Calculated properties

formula  system  theory  remark  energy relative to the rutile phase [meV per formula unit]
anatase polymorph of TiO2 with substitution of 1 Ti by Lu and 1 O by F in every 16 formula units  stress-free, lowest-energy arrangement identified  r2SCAN+rVV10  this method missed its lab check; the rutile cell can't hold a distortion that may lower it; these methods wrongly put other TiO2 phases below rutile  4.4
α-PbO2-type TiO2 with 4 V for Ti and 1 Ti vacancy in 12 formula units  stress-free, lowest-energy arrangement identified  HSE06 on r2SCAN+rVV10 geometries  the same calculation in r2SCAN+rVV10 missed its lab check; these methods wrongly put other TiO2 phases below rutile; the α-PbO2-type cell's phonons weren't tested  2.9
anatase TiO2 with 1 La for Ti and 1 Cl for O in 16 formula units  lowest arrangement found, stress-free  GGA-PBEsol  the same calculation in r2SCAN+rVV10 missed its lab check; the rutile cell can't hold a distortion that may lower it; these methods wrongly put other TiO2 phases below rutile  -15.1
α-PbO2-type TiO2 with 1 Y for Ti and 1 Sb for Ti in 16 formula units  lowest arrangement found, stress-free  r2SCAN+rVV10  this method missed its lab check; the rutile cell can't hold a distortion that may lower it; these methods wrongly put other TiO2 phases below rutile; the α-PbO2-type cell's phonons weren't tested  -47.6